First-principles data

Within r2SCAN+rVV10, GaIBr in P1 is found to have a hole mass (at 25° from a) of 0.61 m_e, a hole mass (at 18° from [10−1]) of 2.1 m_e and a hole mass (at 24° from the normal to the ac plane) of 3.0 m_e.
Within r2SCAN+rVV10, NaCd2Cl5 in Cmcm is found to have a hole mass (along c) of 0.49 m_e and a hole mass (along a) of 9.0 m_e.
MnPaH6 in R-3m was studied in r²SCAN, where its hole mass (in the ab plane) equals 2.1 m_e and its hole mass (along c) equals 3.0 m_e.
C4H11NO4 in Pca21 was studied in r2SCAN+rVV10, where its hole mass (along c) equals 4.9 m_e, its hole mass (along a) equals 6.9 m_e and its hole mass (along b) equals 14 m_e.
Within r2SCAN+rVV10, PuAgNaSe3 in Cmcm is found to have a hole mass (along c) of 0.78 m_e and a hole mass (along a) of 3.9 m_e.
RuCdF6 in R-3 was studied in r²SCAN, where its hole mass (in the ab plane) equals 8.1 m_e and its hole mass (along c) equals 14 m_e.
Within r2SCAN+U, SnFeNa2O4 in P2/m is found to have a hole mass (along b) of 8.3 m_e and a hole mass (at 7° from a) of 17 m_e.
Within r2SCAN+rVV10, Cd2MgCs2Se4 in C2/m is found to have a hole mass (at 19° from c) of 0.54 m_e, a hole mass (at 19° from the normal to the bc plane) of 2.3 m_e and a hole mass (along b) of 16 m_e.
Within r²SCAN, LiGeSbSe3 in P3m1 is found to have a hole mass (in the ab plane) of 0.58 m_e and a hole mass (along c) of 0.69 m_e.
Within r2SCAN+U, MoCaBaF7 in P21/c is found to have a hole mass (at 5° from the normal to the ab plane) of 43 m_e.
ordered Cd0.5Zn0.5Se in I-42d was studied in r2SCAN+rVV10, where its hole mass (in the ab plane) equals 0.71 m_e and its hole mass (along c) equals 0.70 m_e.
MoNa2F6 in P42/mnm was studied in r2SCAN+U, where its hole mass (along c) equals 34 m_e.
C15H13Br4NO4 in P-1 was studied in r2SCAN+rVV10, where its hole mass (at 6° from a) equals 5.7 m_e, its hole mass (at 17° from [1−1−1]) equals 16 m_e and its hole mass (at 25° from [01−1]) equals 42 m_e.
SnO4Se in Ima2 was studied in r²SCAN, where its hole mass (along c) equals 0.96 m_e, its hole mass (along a) equals 2.7 m_e and its hole mass (along b) equals 17 m_e.
Within r2SCAN+rVV10, CuBiP2Se6 in R-3 is found to have a hole mass (in the ab plane) of 1.8 m_e.
Rb3Cu3As2 in R-3m was studied in r2SCAN+rVV10, where its hole mass (in the ab plane) equals 1.8 m_e and its hole mass (along c) equals 0.81 m_e.